Q: What does r2SCAN+rVV10 on r2SCAN geometries give for cleavage through a sheet of Sn on Ge sites in the (111) plane of Ge (Fd-3m) (1.79 Sn per nm² or 1 per 4 primitive cells of the plane, neutral cell, cut between atomic planes 2.46 Å apart) (remark: not checked against measurements)?
A: The change in rigid work of separation per Sn atom relative to the pure crystal is -0.20 eV, the σ_max of the rigid traction–separation curve (estimated at the r²SCAN peak position) is 17.2 GPa and the relative change in peak traction compared with the pure crystal, estimated at the r2SCAN peak opening is -1.5 %.